| Crystal | Symmetry | Method | ρ(300 K) for 8 nm × 8 nm wire (r2SCAN, SOC-corrected where applicable) [μΩ-cm] | Electron momentum relaxation time at 300 K (Drude model) [fs] | Electrical resistivity due to phonon scattering at 77 K in the Ziman approximation, using r2SCAN with any correction for spin-orbit interaction [μΩ-cm] | r2SCAN plasma frequency [eV] | (1/ρ)(dρ/dT) of the phonon-limited resistivity at 300 K in r2SCAN with any SOC correction [% per K] | Ratio of worst-direction to best-direction resistivity in r2SCAN, after any SOC correction |
|---|---|---|---|---|---|---|---|---|
| RbAgCd₂ intermetallic | R3m | r2SCAN | 21.8 | 10.0 | 4.23 | 5.22 | 0.338 | 9.97 |